interstitial H near the a-ZrO2/a-Al2O3 interface, on the a-ZrO2 side, 1.6 Å from interface 2, bonds: 1 O at charge +1, 2 Zr at charge -1 / TASK (remark: one site in one model; a metastable level in HSE06; the H stays a proton, with its electrons on the stack's own atoms; its depth differs with its charge; the same calculation in HSE06 missed its lab check) / transition level above valence band of amorphous ZrO2 (+1/0) 4.49 eV / transition level above valence band of amorphous ZrO2 (0/-1) 1.54 eV